| Compound | Symmetry | System | Functional | Remark | Result |
|---|---|---|---|---|---|
| Ti3AuN | Pm-3m | +2% biaxial strain in the (001) plane | HISS | doubtful: the cells may be in different spin or electronic states, so their differences needn't come from the stated change | average DOS within approximately ±0.2 eV of the Fermi level 0.232 states/eV per atom; near-EF spin polarization 10.27 %; maximum atom-resolved spin moment 0.658 μB; E_strain -32.67 meV per atom |
| Cu3Ir2Pt | P-6m2, hexagonal | (0001) biaxial strain, ε∥ = +2.25%, ε⊥ = 0 | r2SCAN-L | - | average DOS within approximately ±0.2 eV of the Fermi level 1.226 states/eV per atom; E_strain 21.11 meV per atom; average in-plane stress (tensile positive) 10.71 GPa |
| Mo3NbHf2 | R-3m, rhombohedral | - | HSEsol+SOC | - | average DOS within approximately ±0.2 eV of the Fermi level 0.453 states/eV per atom |
| La2AlSi | Amm2 | - | LDA | - | average DOS within approximately ±0.2 eV of the Fermi level 0.987 states/eV per atom; mean magnitude of the group velocity on the Fermi surface 2.452 10⁵ m/s |
| Ga2Sb2S3Te3 | R-3m, rhombohedral | - | rVV10 | - | average DOS within approximately ±0.2 eV of the Fermi level 0.293 states/eV per atom |
| Sc2SeS | R-3m, rhombohedral | - | SCAN | - | average DOS within approximately ±0.2 eV of the Fermi level 0.490 states/eV per atom; mean magnitude of the group velocity on the Fermi surface 4.209 10⁵ m/s |
| PdTe | R3m, rhombohedral | - | HSEsol | - | average DOS within approximately ±0.2 eV of the Fermi level 0.352 states/eV per atom |
| SnIrSe4 | C2/m, monoclinic | +1.6% (100) biaxial strain | LDA | - | average DOS within approximately ±0.2 eV of the Fermi level 0.652 states/eV per atom |
| Al7Sr2Mg | P-4m2, tetragonal | - | LDA | doubtful | average DOS within approximately ±0.2 eV of the Fermi level 0.258 states/eV per atom |
| TaSb4 | C2/c | on the lattice of VSb4 | HSE | doubtful: it relaxed to a cell whose proportions differ from the given one's by over 8% | average DOS within approximately ±0.2 eV of the Fermi level 0.426 states/eV per atom |
| CuZnHf4 | P4/mmm, tetragonal | - | LAK | - | average DOS within approximately ±0.2 eV of the Fermi level 0.536 states/eV per atom |
| C2Si3 | Imm2 | - | LDA | - | average DOS within approximately ±0.2 eV of the Fermi level 0.297 states/eV per atom |
| AlNb8 | Fmmm, orthorhombic | - | r²SCAN | - | average DOS within approximately ±0.2 eV of the Fermi level 0.943 states/eV per atom |
| GaAu6Hf | P4/mmm, tetragonal | - | HSE03 | - | average DOS within approximately ±0.2 eV of the Fermi level 0.306 states/eV per atom |
| TiHf2N | P63/mmc, hexagonal | - | r²SCAN | - | average DOS within approximately ±0.2 eV of the Fermi level 0.787 states/eV per atom |
| ScSbSe | P4/nmm, tetragonal | +3% strain applied along the [001] axis | HSE | - | average DOS within approximately ±0.2 eV of the Fermi level 0.347 states/eV per atom; E_strain 6.074 meV per atom; uniaxial stress (+ tensile, − compressive) 2.722 GPa |
| Hf2Ti2CN3 | Imm2, orthorhombic | - | HSE | - | average DOS within approximately ±0.2 eV of the Fermi level 0.257 states/eV per atom |
| MnFe3B2 | Fmm2, orthorhombic | - | r²SCAN | - | average DOS within approximately ±0.2 eV of the Fermi level 0.511 states/eV per atom; near-EF spin polarization -22.59 %; maximum atom-resolved spin moment 2.724 μB |
| Pt2Mo-type Ni2Mo | - | -3% (001) biaxial strain | LDA | - | average DOS within approximately ±0.2 eV of the Fermi level 0.660 states/eV per atom; mean magnitude of the group velocity on the Fermi surface 3.924 10⁵ m/s |
| La2PtSi3 | Imm2 | - | TM | - | average DOS within approximately ±0.2 eV of the Fermi level 0.449 states/eV per atom |
| Zr2SiAsTe2 | P-4m2 | on the lattice of Zr2GeAsTe2 | HSE06+D3(BJ) | - | average DOS within approximately ±0.2 eV of the Fermi level 0.222 states/eV per atom |
| In5GaCa | P4/mmm, tetragonal | - | GGA-PBEsol | - | average DOS within approximately ±0.2 eV of the Fermi level 0.395 states/eV per atom |
| GaTi6Si | Pm-3, cubic | - | r²SCAN | - | average DOS within approximately ±0.2 eV of the Fermi level 1.313 states/eV per atom |
| Y3SeS2 | P-3m1, trigonal | - | HISS | - | average DOS within approximately ±0.2 eV of the Fermi level 0.413 states/eV per atom |